Computed values

crystal; case; method; remark; result
AlI3 adsorbed on Al/Rh-terminated RhAl(110) precovered with 2.8 Me-amd per nm²; 1.77 nm² cell, Me-amd: N,N'-dimethylacetamidinate; rev-vdW-DF2; it may split as it lands; "minimum adsorbate–surface Al–Rh distance 2.36 angstrom; shortest bond from adsorbate Al to surface Al 3.01 angstrom; minimum adsorbate–surface I–Rh distance 2.78 angstrom; minimum adsorbate–surface I–Al distance 3.08 angstrom; longest aluminum-iodine bond length in the adsorbate 2.80 angstrom"
AlCl2 adsorbed on Rh(211); -; rev-vdW-DF2; some starts fell apart, so it may be short-lived; "minimum adsorbate–surface Al–Rh distance 2.49 angstrom; minimum adsorbate–surface Cl–Rh distance 2.51 angstrom; longest aluminum-chlorine bond length in the adsorbate 2.40 angstrom"